First-principles data

inward migration of hydrogen at the aluminum-terminated θ-CuAl2(001) surface, 1.4 H nm⁻², initial state: lowest-energy site ≤ 2.15 Å deep, final state: lowest-energy site 2.15–4.3 Å deep by rev-vdW-DF2 (remark: not checked against measurements) => frequency prefactor evaluated at 300 °C 1.2e+13 s⁻¹
clean TiN(100) surface, 1,2,4-triazole adsorbed, supercell area of 1.16 nm² by transition-state theory on optB88-vdW//r2SCAN+rVV10 (remark: not checked against measurements) => kB T² d ln k_des/dT for molecular desorption at 250 °C 1.00 eV, log10 of the molecular desorption rate constant in s⁻¹ at 150 °C 4.9, log10 of the molecular desorption rate constant in s⁻¹ at 250 °C 7.2, log10 of the molecular desorption rate constant in s⁻¹ at 350 °C 8.7, log10 of the molecular desorption rate constant in s⁻¹ at 450 °C 9.8
H2S adsorbed on bare monoclinic HfO2(-111), coverage 0.76 per nm², intact by r2SCAN+rVV10 (remark: at best metastable, as a reacted form is lower in r2SCAN+rVV10) => slab deformation energy 0.19 eV, adsorbate distortion energy 0.04 eV, interaction energy (E_int) of the distorted fragments, adsorbate and surface -1.13 eV, non-local dispersion part of the adsorption energy -0.19 eV, ZPE change on adsorption 0.08 eV, highest harmonic vibrational frequency of the adsorbate 2664 cm-1
amorphous In-Ga-Zn oxide (In:Ga:Zn = 1:3:6), Ga atom (bonded to 4 O; 3.74 Å from the defect) at interstitial H (charge -1; as H on metal; nearest metals Zn at 1.6 Å, Ga at 2.4 Å, Zn at 2.8 Å, Zn at 2.9 Å and Zn at 3.0 Å) by HSE06 on r2SCAN geometries (remark: such values missed their lab check; a learned potential made the glass; usually not the lowest form at this charge) => quadrupole interaction constant C_Q of the ⁷¹Ga nucleus -21.6 MHz
the reaction CH3CH(CH3)OH* → CH3CH(CH2)OH* + H* on Ni(111) by optB88-vdW//rev-vdW-DF2 (remark: not checked against measurements) => ΔE_rxn (species adsorbed separately) 0.21 eV
Ge-substituted Hf0.5Zr0.5O2 (monoclinic, P21/c) with a Ge cation fraction of 6.25%, εxx = εyy = +1% referred to the polar phase's (111) plane, this phase's own lowest-energy orientation, one SQS realization, Hf15Zr15Ge2O64 by r2SCAN+rVV10 (remark: the monoclinic phase is strongly distorted) => mean Z* of Ge 4.36 e, mean Z* of Hf 5.23 e, mean Z* of Zr 5.33 e, mean Z* of O -2.61 e
gas-phase silylation Ru(Me-amd)2(CO)2 + SiH4 → Ru(Me-amd)(SiH3)(CO)2 + HMe-amd, HMe-amd: N,N'-dimethylacetamidine, Me-amd: N,N'-dimethylacetamidinate by PBE0-D3(BJ)//ωB97X-D3(BJ) (ωB97X-V for some structures) (remark: not checked against measurements) => molar reaction enthalpy ΔrH at T = 298 K -3.4 kJ/mol
an isolated pair of neutral K and Ru atoms, lowest electronic state found, the interaction energy over the bare nuclei's repulsion by scalar-relativistic r2SCAN (remark: not checked against measurements) => ratio of the interatomic potential to the unscreened nuclear Coulomb repulsion at 0.6 Å 0.0427, ratio of the interatomic potential to the unscreened nuclear Coulomb repulsion at 0.7 Å 0.0299, ratio of the interatomic potential to the unscreened nuclear Coulomb repulsion at 0.8 Å 0.0203, ratio of the interatomic potential to the unscreened nuclear Coulomb repulsion at 0.9 Å 0.0137, ratio of the interatomic potential to the unscreened nuclear Coulomb repulsion at 1 Å 0.00941, ratio of the interatomic potential to the unscreened nuclear Coulomb repulsion at 1.1 Å 0.00660